First-principles data

molybdenum disilicide in I4/mmm, Mo vacancy by RPBE + transition-state theory with r2SCAN vibrations (remark: the same calculation in r2SCAN missed its lab check on diffusion in compounds; a lower path may exist; uses lower magnetic states in which it wasn't relaxed) → log₁₀(Dd / cm² s⁻¹) of the defect itself at 300 °C, perpendicular to the c axis -45.8
silicon vacancy defect on the (001)-oriented surface of MnP-type PdSi terminated by Si atoms, ideal cut, lowest-energy termination by PBEsol + transition-state theory with r2SCAN vibrations (remark: the same calculation in r2SCAN missed its lab check on pure metals' adatoms; its lowest form is 2 × Si vacancy plus Si adatom; a lower path may exist; a lower form of the defect may exist; may depend on the cell's size; may not be converged with the cell's size; this ideal face wouldn't be stable in equilibrium) → log10 of the defect diffusivity perpendicular to [010] in cm²/s at 300 °C -12.8
Al3Ir in P6_3/mmc, Ir vacancy by r2SCAN + transition-state theory with r2SCAN vibrations (remark: this method missed its lab check on diffusion in compounds; its lowest form is Al vacancy plus Al on Ir's site; a lower path may exist; may depend on the cell's size; may not be converged with the cell's size; uses lower magnetic states in which it wasn't relaxed; the crystal distorts easily, so it may depend on the cell) → base-10 logarithm of the c-axis defect diffusivity in cm²/s at 300 °C -31.2
tungsten disilicide in I4/mmm, W self-interstitial by PBEsol + transition-state theory with r2SCAN vibrations (remark: the same calculation in r2SCAN missed its lab check on diffusion in compounds; its lowest form is W on Si's site plus Si interstitial; a lower path may exist) → base-10 logarithm of the c-axis defect diffusivity in cm²/s at 300 °C -24.4